Calculated properties

When the reaction 5 Ti(CH3)2Cp2(g) + 3 SiH3CH3(g) → Ti5Si3(s) + 10 CpH(g) + 13/2 C2H4(g) + 6 H2(g) is calculated with r2SCAN+rVV10//rev-vdW-DF2 (remark: this method missed its lab check, putting depositions too far uphill), the electronic reaction energy is 12.96 eV, the reaction free energy with each gas at 1 bar (200 °C) is 2.19 eV, the reaction free energy with each gas at 1 bar (300 °C) is 0.16 eV and the reaction free energy with each gas at 1 bar (400 °C) is -1.83 eV. We ran optB88-vdW//rev-vdW-DF2 on the reaction 2 WOCl4(g) + 3 SiH4(g) → W(s) + WO2Cl2(g) + 3 SiCl2(g) + 6 H2(g) (remark: this method missed its lab check, putting depositions too far uphill) and found that its electronic reaction energy is 1.52 eV, its reaction free energy with each gas at 1 bar (200 °C) is -2.03 eV, its reaction free energy with each gas at 1 bar (300 °C) is -2.69 eV and its reaction free energy with each gas at 1 bar (400 °C) is -3.37 eV. We ran RPBE//rev-vdW-DF2 on the reaction Ni(iPr-amd)2(g) + AlH3(N(CH3)3)(g) → NiAl(s) + 2 CH3CH(CH3)NC(CH3)NC(CH3)CH3(g) + N(CH3)3(g) + 5/2 H2(g) (iPr-amd: N,N'-diisopropylacetamidinate) (remark: this method missed its lab check, putting depositions too far uphill) and found that its electronic reaction energy is -1.39 eV, its reaction free energy with each gas at 1 bar (200 °C) is -4.31 eV, its reaction free energy with each gas at 1 bar (300 °C) is -4.83 eV and its reaction free energy with each gas at 1 bar (400 °C) is -5.36 eV.